[rev-vdW-DF2//r²SCAN+rVV10] AlN(0001)-(2×2)-Al_ad, clean surface, neutral Sc atom on Al's site, 1.00 nm² supercell (remark: r2SCAN+rVV10 missed its lab check; includes a rearrangement of the surface): segregation energy from layer 5 to the adatom position, negative if favorable = 0.58 eV